Relaxed structures from a DFT study of Bi on Ir's site at the 1/2⟨110⟩ 60° dislocation in Ir (Fm-3m)

They can include metastable forms and reference structures, such as a clean host or a free molecule. Learned potentials proposed many of the starting structures, and made any amorphous part.

The defect in the dipole's cell (BiIr629), relaxed in PBEsol with the first 429 atoms held:
630
Lattice="41.2196 0 -0.6772 1.2199 26.5685 0.7014 0 0 8.1259" pbc="T T T"
Ir 29.19 1.041 -0.292
Ir 24.336 1.26 -0.314
Ir 26.027 3.374 -0.24
Ir 27.737 5.492 -0.171
Ir 22.82 5.698 -0.175
Ir 24.94 7.872 -0.109
Ir 20.484 8.04 -0.073
Ir 26.536 10.019 -0.053
Ir 41.806 18.627 -0.056
Ir 16.011 7.983 0.024
Ir 21.998 10.23 -0.01
Ir 28.119 12.183 -0.007
Ir 23.564 12.403 0.025
Ir 29.71 14.351 0.036
Ir 17.475 10.246 0.074
Ir 19.005 12.484 0.07
Ir 25.146 14.57 0.064
Ir 15.953 14.682 0.139
Ir 20.551 14.695 0.09
Ir 31.289 16.51 0.081
Ir 26.728 16.74 0.107
Ir 22.118 16.889 0.12
Ir 37.31 18.581 0.092
Ir 32.864 18.65 0.14
Ir 12.946 10.178 0.213
Ir 14.444 12.432 0.158
Ir 11.351 14.57 0.23
Ir 28.342 18.902 0.157
Ir 23.715 19.074 0.159
Ir 35.217 20.875 0.216
Ir 30.177 21.048 0.21
Ir 25.382 21.24 0.206
Ir 11.497 7.925 0.259
Ir 9.859 12.287 0.304
Ir 40.238 20.882 0.269
Ir 36.831 23.016 0.337
Ir 31.897 23.159 0.285
Ir 27.056 23.379 0.269
Ir 28.732 25.497 0.338
Ir 23.893 25.694 0.313
Ir 8.376 9.992 0.387
Ir 6.76 14.384 0.36
Ir 3.665 16.476 0.445
Ir 33.594 25.281 0.363
Ir 41.779 23.073 0.463
Ir 7.292 1.122 0.678
Ir 8.803 3.365 0.669
Ir 10.305 5.602 0.677
Ir 12.145 1.304 0.775
Ir 17.028 1.386 0.948
Ir 13.699 3.519 0.879
Ir 21.9 1.357 1.022
Ir 18.641 3.585 1.041
Ir 26.766 1.15 1.052
Ir 28.447 3.265 1.122
Ir 23.597 3.489 1.104
Ir 15.245 5.711 1.092
Ir 25.317 5.599 1.183
Ir 20.22 5.746 1.175
Ir 27.206 7.746 1.238
Ir 18.258 8.008 1.315
Ir 22.705 7.995 1.259
Ir 24.265 10.141 1.319
Ir 3.972 20.985 1.343
Ir 19.733 10.259 1.379
Ir 25.842 12.299 1.363
Ir 21.284 12.469 1.398
Ir 27.432 14.466 1.405
Ir 22.851 14.649 1.43
Ir 39.549 18.618 1.397
Ir 5.482 23.209 1.39
Ir 6.988 25.452 1.382
Ir 13.752 7.978 1.495
Ir 15.216 10.219 1.49
Ir 16.726 12.467 1.462
Ir 13.652 14.636 1.533
Ir 18.251 14.704 1.465
Ir 29.015 16.632 1.451
Ir 24.428 16.827 1.468
Ir 15.171 16.891 1.512
Ir 19.802 16.921 1.481
Ir 35.088 18.574 1.476
Ir 30.62 18.785 1.506
Ir 12.038 19.034 1.535
Ir 26.037 19 1.513
Ir 16.707 19.131 1.51
Ir 21.382 19.122 1.511
Ir 8.789 21.141 1.481
Ir 13.537 21.285 1.504
Ir 18.272 21.353 1.531
Ir 10.291 23.387 1.456
Ir 15.081 23.522 1.514
Ir 11.82 25.629 1.454
Ir 12.154 12.372 1.579
Ir 9.054 14.484 1.645
Ir 10.546 16.768 1.584
Ir 7.398 18.868 1.626
Ir 32.638 20.94 1.566
Ir 37.769 20.859 1.583
Ir 27.77 21.151 1.564
Ir 23.007 21.306 1.554
Ir 29.471 23.274 1.63
Ir 24.653 23.467 1.613
Ir 19.867 23.557 1.579
Ir 16.652 25.742 1.564
Ir 21.483 25.749 1.647
Ir 9.222 7.81 1.74
Ir 10.664 10.097 1.656
Ir 7.565 12.187 1.735
Ir 5.95 16.577 1.71
Ir 39.316 23.04 1.737
Ir 34.341 23.053 1.656
Ir 31.159 25.386 1.703
Ir 26.309 25.604 1.682
Ir 2.84 18.652 1.851
Ir 9.719 1.218 2.072
Ir 11.224 3.461 2.081
Ir 14.583 1.353 2.225
Ir 19.468 1.397 2.347
Ir 16.165 3.555 2.34
Ir 12.782 5.647 2.277
Ir 29.19 1.041 2.416
Ir 24.336 1.26 2.395
Ir 21.138 3.581 2.435
Ir 1.477 20.935 2.418
Ir 26.027 3.374 2.469
Ir 27.737 5.492 2.538
Ir 17.706 5.741 2.507
Ir 22.82 5.698 2.534
Ir 24.94 7.872 2.6
Ir 20.484 8.04 2.636
Ir 16.011 7.983 2.732
Ir 26.536 10.019 2.656
Ir 21.998 10.23 2.698
Ir 28.119 12.183 2.702
Ir 23.564 12.403 2.733
Ir 29.71 14.351 2.745
Ir 41.806 18.627 2.653
Ir 3.046 23.114 2.665
Ir 17.475 10.246 2.783
Ir 19.005 12.484 2.778
Ir 25.146 14.57 2.772
Ir 15.953 14.682 2.848
Ir 20.551 14.695 2.799
Ir 31.289 16.51 2.79
Ir 26.728 16.74 2.816
Ir 17.486 16.921 2.847
Ir 22.118 16.889 2.828
Ir 37.31 18.581 2.8
Ir 32.864 18.65 2.849
Ir 6.395 21.055 2.807
Ir 11.166 21.22 2.848
Ir 7.888 23.301 2.78
Ir 12.688 23.464 2.837
Ir 9.407 25.544 2.772
Ir 12.946 10.178 2.922
Ir 14.444 12.432 2.867
Ir 11.351 14.57 2.938
Ir 12.857 16.839 2.896
Ir 28.342 18.902 2.866
Ir 9.711 18.96 2.923
Ir 14.371 19.093 2.871
Ir 19.045 19.142 2.863
Ir 23.715 19.074 2.867
Ir 35.217 20.875 2.925
Ir 30.177 21.048 2.919
Ir 25.382 21.24 2.915
Ir 15.905 21.333 2.87
Ir 20.639 21.343 2.898
Ir 17.475 23.554 2.904
Ir 14.233 25.7 2.857
Ir 11.497 7.925 2.968
Ir 9.859 12.287 3.013
Ir 8.244 16.68 2.993
Ir 40.238 20.882 2.977
Ir 36.831 23.016 3.045
Ir 31.897 23.159 2.993
Ir 27.056 23.379 2.977
Ir 22.258 23.529 2.953
Ir 28.732 25.497 3.046
Ir 23.893 25.694 3.022
Ir 19.07 25.762 2.969
Ir 8.376 9.992 3.096
Ir 6.76 14.384 3.069
Ir 5.106 18.754 3.079
Ir 33.594 25.281 3.072
Ir 3.665 16.476 3.154
Ir 41.779 23.073 3.171
Ir 7.292 1.122 3.386
Ir 8.803 3.365 3.377
Ir 10.305 5.602 3.386
Ir 12.145 1.304 3.484
Ir 13.699 3.519 3.587
Ir 17.028 1.386 3.657
Ir 21.9 1.357 3.731
Ir 18.641 3.585 3.749
Ir 26.766 1.15 3.761
Ir 28.447 3.265 3.831
Ir 23.597 3.489 3.813
Ir 15.245 5.711 3.801
Ir 25.317 5.599 3.892
Ir 20.22 5.746 3.883
Ir 27.206 7.746 3.947
Ir 18.258 8.008 4.023
Ir 22.705 7.995 3.968
Ir 24.265 10.141 4.028
Ir 19.733 10.259 4.088
Ir 25.842 12.299 4.071
Ir 21.284 12.469 4.106
Ir 27.432 14.466 4.114
Ir 22.851 14.649 4.139
Ir 39.549 18.618 4.106
Ir 3.972 20.985 4.051
Ir 5.482 23.209 4.098
Ir 6.988 25.452 4.091
Ir 13.752 7.978 4.203
Ir 15.216 10.219 4.199
Ir 16.726 12.467 4.17
Ir 13.652 14.636 4.241
Ir 18.251 14.704 4.174
Ir 29.015 16.632 4.16
Ir 24.428 16.827 4.177
Ir 15.171 16.891 4.221
Ir 19.802 16.921 4.19
Ir 35.088 18.574 4.184
Ir 30.62 18.785 4.215
Ir 12.038 19.034 4.244
Ir 26.037 19 4.222
Ir 16.707 19.132 4.218
Ir 21.382 19.122 4.219
Ir 8.789 21.141 4.19
Ir 13.537 21.285 4.213
Ir 18.272 21.353 4.239
Ir 10.291 23.387 4.164
Ir 15.081 23.522 4.222
Ir 11.82 25.629 4.163
Ir 12.154 12.372 4.288
Ir 10.546 16.768 4.292
Ir 7.398 18.868 4.335
Ir 32.638 20.94 4.275
Ir 37.769 20.859 4.292
Ir 27.77 21.151 4.273
Ir 23.007 21.306 4.263
Ir 29.471 23.274 4.339
Ir 24.653 23.467 4.322
Ir 19.867 23.557 4.287
Ir 16.652 25.742 4.273
Ir 9.222 7.81 4.449
Ir 10.664 10.097 4.365
Ir 7.565 12.187 4.444
Ir 9.054 14.484 4.353
Ir 5.95 16.577 4.419
Ir 39.316 23.04 4.446
Ir 34.341 23.053 4.365
Ir 31.159 25.386 4.411
Ir 26.309 25.604 4.39
Ir 21.483 25.749 4.355
Ir 2.84 18.652 4.56
Ir 9.719 1.218 4.78
Ir 11.224 3.461 4.79
Ir 14.583 1.353 4.933
Ir 16.165 3.555 5.048
Ir 12.782 5.647 4.985
Ir 29.19 1.041 5.125
Ir 24.336 1.26 5.103
Ir 19.468 1.397 5.056
Ir 21.138 3.581 5.144
Ir 1.477 20.935 5.127
Ir 26.027 3.374 5.178
Ir 27.737 5.492 5.246
Ir 17.706 5.741 5.216
Ir 22.82 5.698 5.243
Ir 24.94 7.872 5.308
Ir 20.484 8.04 5.344
Ir 16.011 7.983 5.441
Ir 26.536 10.019 5.365
Ir 21.998 10.23 5.407
Ir 28.119 12.183 5.411
Ir 23.564 12.403 5.442
Ir 41.806 18.627 5.361
Ir 3.046 23.114 5.374
Ir 17.475 10.246 5.492
Ir 19.005 12.484 5.487
Ir 29.71 14.351 5.454
Ir 25.146 14.57 5.481
Ir 20.551 14.695 5.508
Ir 31.289 16.51 5.499
Ir 26.728 16.74 5.525
Ir 22.118 16.889 5.537
Ir 37.31 18.581 5.509
Ir 6.395 21.055 5.516
Ir 7.888 23.301 5.489
Ir 12.688 23.464 5.546
Ir 9.407 25.544 5.481
Ir 12.946 10.178 5.63
Ir 14.444 12.432 5.576
Ir 11.351 14.57 5.647
Ir 15.953 14.682 5.556
Ir 12.857 16.839 5.605
Ir 17.486 16.921 5.556
Ir 32.864 18.65 5.557
Ir 28.342 18.902 5.574
Ir 9.711 18.96 5.631
Ir 14.371 19.093 5.58
Ir 19.045 19.142 5.572
Ir 23.715 19.074 5.576
Ir 35.217 20.875 5.634
Ir 30.177 21.048 5.628
Ir 11.166 21.22 5.557
Ir 25.382 21.24 5.623
Ir 15.905 21.333 5.579
Ir 20.639 21.343 5.607
Ir 17.475 23.554 5.613
Ir 14.233 25.7 5.565
Ir 11.497 7.925 5.676
Ir 9.859 12.287 5.722
Ir 8.244 16.68 5.702
Ir 40.238 20.882 5.686
Ir 31.897 23.159 5.702
Ir 27.056 23.379 5.686
Ir 22.258 23.529 5.662
Ir 23.893 25.694 5.73
Ir 19.07 25.762 5.678
Ir 8.376 9.992 5.804
Ir 6.76 14.384 5.778
Ir 5.106 18.754 5.788
Ir 36.831 23.016 5.754
Ir 33.594 25.281 5.78
Ir 28.732 25.497 5.755
Ir 3.665 16.476 5.862
Ir 41.779 23.073 5.88
Ir 7.292 1.122 6.095
Ir 8.803 3.365 6.086
Ir 10.305 5.602 6.094
Ir 12.145 1.304 6.192
Ir 13.699 3.519 6.296
Ir 17.028 1.386 6.366
Ir 21.9 1.357 6.439
Ir 26.766 1.15 6.47
Ir 28.447 3.265 6.539
Ir 23.597 3.489 6.521
Ir 18.641 3.585 6.458
Ir 15.245 5.711 6.509
Ir 25.317 5.599 6.6
Ir 20.22 5.746 6.592
Ir 27.206 7.746 6.655
Ir 18.258 8.008 6.732
Ir 22.705 7.995 6.677
Ir 24.265 10.141 6.737
Ir 19.733 10.259 6.796
Ir 25.842 12.299 6.78
Ir 21.284 12.469 6.815
Ir 27.432 14.466 6.823
Ir 22.851 14.649 6.848
Ir 39.549 18.618 6.814
Ir 3.972 20.985 6.76
Ir 5.482 23.209 6.807
Ir 6.988 25.452 6.799
Ir 13.752 7.978 6.912
Ir 15.216 10.219 6.908
Ir 16.726 12.467 6.879
Ir 18.251 14.704 6.882
Ir 29.015 16.632 6.869
Ir 24.428 16.827 6.886
Ir 15.171 16.891 6.929
Ir 19.802 16.921 6.899
Ir 35.088 18.574 6.893
Ir 30.62 18.785 6.923
Ir 26.037 19 6.931
Ir 16.707 19.132 6.927
Ir 21.382 19.122 6.928
Ir 8.789 21.141 6.899
Ir 13.537 21.285 6.922
Ir 18.272 21.353 6.948
Ir 10.291 23.387 6.873
Ir 15.081 23.522 6.931
Ir 11.82 25.629 6.871
Ir 12.154 12.372 6.997
Ir 13.652 14.636 6.95
Ir 10.546 16.768 7.001
Ir 7.398 18.868 7.043
Ir 12.038 19.034 6.952
Ir 32.638 20.94 6.983
Ir 37.769 20.859 7.001
Ir 27.77 21.151 6.981
Ir 23.007 21.306 6.971
Ir 29.471 23.274 7.048
Ir 24.653 23.467 7.03
Ir 19.867 23.557 6.996
Ir 16.652 25.742 6.982
Ir 10.664 10.097 7.074
Ir 9.054 14.484 7.062
Ir 5.95 16.577 7.128
Ir 34.341 23.053 7.074
Ir 31.159 25.386 7.12
Ir 26.309 25.604 7.099
Ir 21.483 25.749 7.064
Ir 9.222 7.81 7.158
Ir 7.565 12.187 7.153
Ir 39.316 23.04 7.155
Ir 2.84 18.652 7.269
Ir 9.719 1.218 7.489
Ir 11.224 3.461 7.498
Ir 14.583 1.353 7.642
Ir 12.782 5.647 7.694
Ir 19.468 1.397 7.765
Ir 16.165 3.555 7.757
Ir 1.477 20.935 7.836
Ir 21.138 3.581 7.852
Ir 17.706 5.741 7.925
Ir 3.046 23.114 8.083
Ir 6.395 21.055 8.225
Ir 7.888 23.301 8.198
Ir 9.407 25.544 8.19
Ir 12.857 16.839 8.313
Ir 17.486 16.921 8.265
Ir 9.711 18.96 8.34
Ir 14.371 19.093 8.289
Ir 19.045 19.142 8.28
Ir 11.166 21.22 8.266
Ir 15.905 21.333 8.287
Ir 20.639 21.343 8.316
Ir 12.688 23.464 8.254
Ir 17.475 23.554 8.321
Ir 14.233 25.7 8.274
Ir 8.244 16.68 8.411
Ir 22.258 23.529 8.371
Ir 19.07 25.762 8.387
Ir 5.106 18.754 8.497
Ir 34.018 0.872 -0.262
Ir 38.848 0.846 -0.193
Ir 35.616 3.029 -0.198
Ir 30.851 3.168 -0.224
Ir 32.502 5.321 -0.164
Ir 40.435 3.05 -0.131
Ir 37.192 5.185 -0.147
Ir 34.13 7.499 -0.117
Bi 38.819 7.454 -0.113
Ir 29.497 7.641 -0.119
Ir 35.735 9.693 -0.084
Ir 31.11 9.811 -0.071
Ir 40.404 9.766 -0.11
Ir 37.288 11.919 -0.061
Ir 38.824 14.139 -0.052
Ir 40.341 16.381 -0.073
Ir 32.69 11.986 -0.031
Ir 34.263 14.16 0.005
Ir 35.821 16.357 0.029
Ir 5.272 12.093 0.448
Ir 38.46 25.211 0.425
Ir 2.291 7.551 0.544
Ir 6.926 7.704 0.468
Ir 3.78 9.814 0.503
Ir 2.172 14.211 0.517
Ir 2.467 0.946 0.604
Ir 4.001 3.188 0.607
Ir 0.762 5.301 0.563
Ir 5.51 5.435 0.586
Ir 0.685 11.979 0.553
Ir 36.429 0.838 1.119
Ir 31.604 0.939 1.074
Ir 33.242 3.093 1.145
Ir 38.031 3.032 1.188
Ir 34.864 5.267 1.202
Ir 30.126 5.397 1.186
Ir 31.805 7.558 1.234
Ir 39.641 5.192 1.26
Ir 36.412 7.47 1.274
Ir 41.228 7.5 1.265
Ir 33.415 9.74 1.277
Ir 38.029 9.754 1.298
Ir 28.816 9.905 1.289
Ir 34.988 11.93 1.31
Ir 39.592 11.929 1.271
Ir 30.399 12.075 1.335
Ir 36.542 14.136 1.335
Ir 41.105 14.169 1.258
Ir 38.082 16.358 1.34
Ir 2.134 25.273 1.272
Ir 31.985 14.241 1.376
Ir 33.556 16.406 1.414
Ir 36.022 25.215 1.742
Ir 6.083 9.895 1.807
Ir 4.468 14.291 1.794
Ir 40.907 25.237 1.844
Ir 0.055 0.873 1.903
Ir 1.608 3.113 1.933
Ir 3.139 5.36 1.928
Ir 4.617 7.619 1.869
Ir 1.474 9.755 1.898
Ir 2.978 12.015 1.862
Ir 1.387 16.414 1.887
Ir 4.878 1.03 1.997
Ir 6.402 3.273 1.99
Ir 7.895 5.521 1.959
Ir 34.017 0.87 2.446
Ir 38.847 0.844 2.516
Ir 35.639 3.051 2.513
Ir 30.85 3.168 2.485
Ir 32.499 5.319 2.546
Ir 40.444 3.037 2.588
Ir 37.247 5.253 2.56
Ir 34.116 7.501 2.602
Ir 38.82 7.471 2.634
Ir 29.496 7.641 2.592
Ir 35.723 9.702 2.632
Ir 40.368 9.702 2.594
Ir 31.107 9.812 2.636
Ir 40.341 16.381 2.636
Ir 37.282 11.932 2.66
Ir 32.689 11.986 2.676
Ir 38.825 14.142 2.657
Ir 34.262 14.164 2.713
Ir 35.821 16.357 2.74
Ir 4.561 25.354 2.694
Ir 38.461 25.21 3.134
Ir 6.927 7.704 3.178
Ir 3.783 9.816 3.211
Ir 5.273 12.093 3.156
Ir 2.174 14.214 3.226
Ir 2.469 0.943 3.312
Ir 4.001 3.188 3.315
Ir 0.774 5.293 3.276
Ir 5.515 5.435 3.294
Ir 2.304 7.55 3.26
Ir 0.674 11.957 3.262
Ir 36.43 0.843 3.827
Ir 31.606 0.942 3.782
Ir 38.033 3.041 3.893
Ir 33.248 3.095 3.851
Ir 39.62 5.249 3.936
Ir 34.874 5.271 3.907
Ir 30.122 5.397 3.895
Ir 36.471 7.47 3.948
Ir 41.173 7.495 3.943
Ir 31.816 7.558 3.944
Ir 33.41 9.745 3.987
Ir 38.045 9.695 3.972
Ir 28.816 9.907 3.999
Ir 34.982 11.932 4.02
Ir 39.592 11.92 3.975
Ir 30.399 12.075 4.044
Ir 36.544 14.125 4.044
Ir 41.105 14.163 3.964
Ir 38.082 16.361 4.048
Ir 2.135 25.272 3.983
Ir 31.985 14.241 4.085
Ir 33.555 16.406 4.123
Ir 6.085 9.894 4.515
Ir 4.467 14.288 4.503
Ir 36.025 25.217 4.451
Ir 0.05 0.883 4.612
Ir 1.614 3.111 4.642
Ir 3.142 5.355 4.637
Ir 4.605 7.618 4.581
Ir 1.466 9.751 4.604
Ir 2.974 12.013 4.569
Ir 1.386 16.412 4.596
Ir 40.911 25.234 4.552
Ir 4.878 1.03 4.706
Ir 6.402 3.273 4.699
Ir 7.895 5.52 4.668
Ir 38.846 0.844 5.224
Ir 34.016 0.87 5.153
Ir 35.638 3.051 5.221
Ir 30.851 3.168 5.193
Ir 40.443 3.037 5.276
Ir 32.499 5.318 5.253
Ir 37.247 5.252 5.278
Ir 34.118 7.499 5.292
Ir 38.824 7.465 5.262
Ir 29.496 7.641 5.297
Ir 35.725 9.701 5.33
Ir 40.366 9.701 5.312
Ir 31.107 9.812 5.347
Ir 37.284 11.931 5.349
Ir 40.341 16.381 5.344
Ir 32.689 11.986 5.387
Ir 38.824 14.144 5.365
Ir 34.262 14.163 5.423
Ir 35.821 16.358 5.445
Ir 4.562 25.354 5.402
Ir 38.461 25.21 5.841
Ir 6.927 7.704 5.883
Ir 3.782 9.816 5.92
Ir 5.273 12.092 5.865
Ir 2.174 14.214 5.934
Ir 2.468 0.943 6.022
Ir 4.001 3.188 6.025
Ir 0.774 5.293 5.976
Ir 5.514 5.434 6.005
Ir 2.304 7.55 5.951
Ir 0.674 11.957 5.971
Ir 36.429 0.838 6.533
Ir 31.604 0.94 6.491
Ir 38.03 3.032 6.599
Ir 33.242 3.092 6.558
Ir 39.639 5.189 6.609
Ir 34.865 5.265 6.613
Ir 30.126 5.397 6.603
Ir 36.414 7.465 6.625
Ir 41.23 7.498 6.619
Ir 31.805 7.559 6.654
Ir 33.415 9.74 6.695
Ir 38.033 9.748 6.654
Ir 28.816 9.906 6.708
Ir 34.988 11.93 6.728
Ir 39.592 11.93 6.681
Ir 41.105 14.169 6.671
Ir 2.134 25.272 6.688
Ir 30.399 12.075 6.752
Ir 36.542 14.136 6.755
Ir 31.985 14.241 6.793
Ir 33.556 16.406 6.832
Ir 38.083 16.358 6.757
Ir 6.083 9.895 7.224
Ir 4.468 14.29 7.211
Ir 36.023 25.215 7.16
Ir 0.056 0.873 7.323
Ir 3.139 5.36 7.346
Ir 4.616 7.619 7.289
Ir 1.474 9.755 7.309
Ir 2.977 12.015 7.275
Ir 1.387 16.414 7.305
Ir 40.908 25.237 7.26
Ir 4.877 1.03 7.414
Ir 1.608 3.113 7.351
Ir 6.402 3.273 7.407
Ir 7.895 5.521 7.377
Ir 4.561 25.353 8.111
